DFT results

We ran PBEsol on MgCdGa (I-4m2) and found that its volume is 22.7 Å³/atom.

When InAlO3 (R32) is calculated with PBE+D3(BJ) (remark: doubtful), the hole mass (harmonic mean over directions) is 1.725 m_e.

We ran PBE on Pb2ZrHfO6 (P4/mmm) (with the lattice vectors of Pb2ZrTiO6) and found that its hole mass (harmonic mean over directions) is 0.405 m_e.

When rock-salt HfN is calculated with PW91, the bulk modulus is 272 GPa. Experiment gives it a bulk modulus of 306 GPa (rock salt).

When anatase-type ZrO2 (I41/amd) (-2.25% uniaxial strain along [001]) is calculated with GW (G₀W₀@PBEsol), the calculated band gap is 5.63 eV. When unstrained ZrO2 (phase not stated) is measured, the band gap is 5.8 eV (indirect).

When InVTe4 (P2/m) ((001) in-plane biaxial strain of +0.75%) is calculated with PBE+D3(BJ), the net moment is 0.14 μB/atom.

When Al4PSb2As (Pmm2) (under an applied pressure of 8 GPa) is calculated with B3LYP, the calculated band gap is 1.86 eV.

When MnFe3 (P-6m2) is calculated with PBEsol (remark: doubtful: it includes the strain energy of another functional's geometry), the energy of formation is -0.02 eV/atom.

We ran SevenNet-0+D3(BJ) (machine-learned potential) on ScIn3O6 (P-3m1) (uniaxial strain ∥ [11-20]: +0.8%) and found that its volume is 13.4 Å³/atom.

We ran rev-vdW-DF2 on 2H-WSSe (P63mc) (+2% biaxial strain in the (0001) plane) and found that its energy relative to the unstrained cell is 11.56 meV/atom and its mean in-plane stress, positive in tension is 4.778 GPa.

When MgGeO2 (P4/nmm) is calculated with rev-vdW-DF2, the volume is 13.5 Å³/atom.

When AgNiPCl (R3m) is calculated with WC (remark: doubtful: the average over energy may be far from the value at the Fermi level itself, and can even change the other way), the density of states within about 0.2 eV of the Fermi level is 0.619 states/eV per atom.